Relaxed structures from a DFT study of the etch step CHF3(g) → CHF2 (on 1 Ag) + F (on 3 Ag) (CHF3 breaking its C-F bond) on bare Ag(111)

They can include metastable forms and reference structures, such as a clean host or a free molecule. Learned potentials proposed many of the starting structures, and made any amorphous part.

A slab (Ag64CF3H), relaxed in r2SCAN+rVV10 with the first 32 atoms held:
69
Lattice="11.5303 0 0 -5.7651 9.9855 0 0 0 25" pbc="T T F"
Ag 0 1.664 6
Ag 2.883 1.664 6
Ag 5.765 1.664 6
Ag 8.648 1.664 6
Ag -1.441 4.161 6
Ag 1.441 4.161 6
Ag 4.324 4.161 6
Ag 7.206 4.161 6
Ag -2.883 6.657 6
Ag 0 6.657 6
Ag 2.883 6.657 6
Ag 5.765 6.657 6
Ag -4.324 9.153 6
Ag -1.441 9.153 6
Ag 1.441 9.153 6
Ag 4.324 9.153 6
Ag 1.441 0.832 8.354
Ag 4.324 0.832 8.354
Ag 7.206 0.832 8.354
Ag 10.089 0.832 8.354
Ag 0 3.329 8.354
Ag 2.883 3.329 8.354
Ag 5.765 3.329 8.354
Ag 8.648 3.329 8.354
Ag -1.441 5.825 8.354
Ag 1.441 5.825 8.354
Ag 4.324 5.825 8.354
Ag 7.206 5.825 8.354
Ag -2.883 8.321 8.354
Ag 0 8.321 8.354
Ag 2.883 8.321 8.354
Ag 5.765 8.321 8.354
Ag 2.873 0.005 10.696
Ag 5.757 0.005 10.698
Ag 8.641 0.005 10.696
Ag 11.522 0.005 10.697
Ag 1.433 2.501 10.697
Ag 4.315 2.502 10.697
Ag 7.198 2.501 10.697
Ag 10.081 2.501 10.696
Ag -0.008 4.996 10.697
Ag 2.875 4.995 10.692
Ag 5.757 4.998 10.697
Ag 8.639 4.997 10.697
Ag -1.45 7.494 10.698
Ag 1.432 7.495 10.695
Ag 4.318 7.495 10.691
Ag 7.198 7.494 10.697
Ag -0.01 1.67 13.043
Ag 2.872 1.671 13.044
Ag 5.754 1.672 13.042
Ag 8.638 1.67 13.042
Ag -1.452 4.165 13.042
Ag 1.433 4.167 13.044
Ag 4.313 4.168 13.046
Ag 7.196 4.167 13.043
Ag -2.895 6.663 13.042
Ag -0.01 6.66 13.038
Ag 2.877 6.66 13.027
Ag 5.754 6.663 13.045
Ag -4.335 9.159 13.044
Ag -1.454 9.161 13.039
Ag 1.433 9.161 13.039
Ag 4.314 9.157 13.044
H 2.218 7.098 15.855
F 0.245 6.872 16.135
F 1.218 8.813 16.139
C 1.386 7.514 16.431
F 1.603 7.402 17.742

A slab (Ag64CF3H), relaxed in r2SCAN+rVV10 with the first 32 atoms held:
69
Lattice="11.5303 0 0 -5.7651 9.9855 0 0 0 25" pbc="T T F"
Ag 0 1.664 6
Ag 2.883 1.664 6
Ag 5.765 1.664 6
Ag 8.648 1.664 6
Ag -1.441 4.161 6
Ag 1.441 4.161 6
Ag 4.324 4.161 6
Ag 7.206 4.161 6
Ag -2.883 6.657 6
Ag 0 6.657 6
Ag 2.883 6.657 6
Ag 5.765 6.657 6
Ag -4.324 9.153 6
Ag -1.441 9.153 6
Ag 1.441 9.153 6
Ag 4.324 9.153 6
Ag 1.441 0.832 8.354
Ag 4.324 0.832 8.354
Ag 7.206 0.832 8.354
Ag 10.089 0.832 8.354
Ag 0 3.329 8.354
Ag 2.883 3.329 8.354
Ag 5.765 3.329 8.354
Ag 8.648 3.329 8.354
Ag -1.441 5.825 8.354
Ag 1.441 5.825 8.354
Ag 4.324 5.825 8.354
Ag 7.206 5.825 8.354
Ag -2.883 8.321 8.354
Ag 0 8.321 8.354
Ag 2.883 8.321 8.354
Ag 5.765 8.321 8.354
Ag 2.876 0.005 10.695
Ag 5.76 0.005 10.694
Ag 8.641 0.004 10.695
Ag 11.521 0.005 10.694
Ag 1.434 2.501 10.694
Ag 4.317 2.501 10.694
Ag 7.199 2.5 10.695
Ag 10.081 2.5 10.694
Ag -0.007 4.995 10.695
Ag 2.875 4.997 10.695
Ag 5.758 4.996 10.695
Ag 8.64 4.995 10.694
Ag -1.448 7.493 10.696
Ag 1.435 7.493 10.695
Ag 4.316 7.494 10.694
Ag 7.199 7.493 10.695
Ag -0.009 1.67 13.041
Ag 2.874 1.671 13.039
Ag 5.757 1.669 13.04
Ag 8.64 1.668 13.042
Ag -1.449 4.164 13.042
Ag 1.434 4.165 13.043
Ag 4.316 4.165 13.042
Ag 7.198 4.163 13.041
Ag -2.891 6.658 13.033
Ag -0.006 6.66 13.04
Ag 2.875 6.662 13.042
Ag 5.755 6.66 13.038
Ag -4.335 9.159 13.033
Ag -1.447 9.159 13.032
Ag 1.435 9.158 13.041
Ag 4.315 9.158 13.041
F -3.038 7.079 16.184
F -1.727 8.812 16.176
F -3.884 9.08 16.189
C -2.88 8.324 16.653
H -2.872 8.324 17.744

A slab (Ag64CF3H), relaxed in r2SCAN+rVV10 with the first 32 atoms held:
69
Lattice="11.5303 0 0 -5.7651 9.9855 0 0 0 25" pbc="T T F"
Ag 0 1.664 6
Ag 2.883 1.664 6
Ag 5.765 1.664 6
Ag 8.648 1.664 6
Ag -1.441 4.161 6
Ag 1.441 4.161 6
Ag 4.324 4.161 6
Ag 7.206 4.161 6
Ag -2.883 6.657 6
Ag 0 6.657 6
Ag 2.883 6.657 6
Ag 5.765 6.657 6
Ag -4.324 9.153 6
Ag -1.441 9.153 6
Ag 1.441 9.153 6
Ag 4.324 9.153 6
Ag 1.441 0.832 8.354
Ag 4.324 0.832 8.354
Ag 7.206 0.832 8.354
Ag 10.089 0.832 8.354
Ag 0 3.329 8.354
Ag 2.883 3.329 8.354
Ag 5.765 3.329 8.354
Ag 8.648 3.329 8.354
Ag -1.441 5.825 8.354
Ag 1.441 5.825 8.354
Ag 4.324 5.825 8.354
Ag 7.206 5.825 8.354
Ag -2.883 8.321 8.354
Ag 0 8.321 8.354
Ag 2.883 8.321 8.354
Ag 5.765 8.321 8.354
Ag 2.873 0.006 10.692
Ag 5.759 0.006 10.691
Ag 8.64 0.005 10.696
Ag 11.522 0.004 10.697
Ag 1.434 2.5 10.696
Ag 4.316 2.501 10.697
Ag 7.198 2.501 10.697
Ag 10.081 2.499 10.695
Ag -0.007 4.997 10.697
Ag 2.875 4.997 10.697
Ag 5.757 4.997 10.697
Ag 8.639 4.997 10.697
Ag -1.449 7.492 10.695
Ag 1.434 7.494 10.696
Ag 4.316 7.494 10.696
Ag 7.198 7.494 10.697
Ag -0.009 1.669 13.043
Ag 2.873 1.668 13.044
Ag 5.755 1.669 13.045
Ag 8.638 1.668 13.043
Ag -1.451 4.162 13.036
Ag 1.433 4.164 13.042
Ag 4.314 4.165 13.043
Ag 7.196 4.165 13.042
Ag -2.894 6.663 13.04
Ag -0.007 6.663 13.039
Ag 2.873 6.663 13.043
Ag 5.754 6.663 13.043
Ag -4.332 9.16 13.044
Ag -1.451 9.163 13.028
Ag 1.43 9.16 13.042
Ag 4.314 9.159 13.043
H -1.306 8.349 15.869
F -2.567 6.814 16.149
F -0.408 6.58 16.159
C -1.409 7.426 16.447
F -1.39 7.672 17.758
